Simulation summary

At the r2SCAN+rVV10 level, AlSeI (Pca21) shows a mean Bader charge (Al) of 2.21 e, a mean Bader charge (Se) of -1.51 e and a mean Bader charge (I) of -0.70 e.
At the r2SCAN level, Yb<sub>3</sub>Cu<sub>4</sub>Si<sub>4</sub> (Immm) shows a nearest neighbours (Si–Si) of 2.38 Å, a nearest neighbours (Cu–Si) of 2.44 Å and a nearest neighbours (Yb–Si) of 2.92 Å.